Computed values

Compound & Space group & System & Functional & Remark & Energy of formation [eV] \\
\hline
NiCu5In2 & P4/mmm & neutral O interstitial, 32-atom cell, from the pure elements & LDA & doubtful: it includes the strain energy of another functional's geometry & -1.59 \\
CsKCdSn & Amm2, No. 38 & neutral native potassium interstitial (K_{i}), pure-element reservoirs, 32-atom supercell & r²SCAN+D3(BJ)-ATM & - & 0.66 \\
Ni3Cu & C2/m & neutral Cu-on-Ni antisite (next to 3 Cu and 9 Ni), 36-atom cell, Cu-rich & r2SCAN & - & 0.19 \\
SnGe9Si6 & R3m, No. 160 & neutral germanium vacancy (V_{Ge}) (site 8 of 9), pure-element reservoirs, 48-atom supercell & HSE06 & doubtful: it includes the strain energy of another functional's geometry & 3.16 \\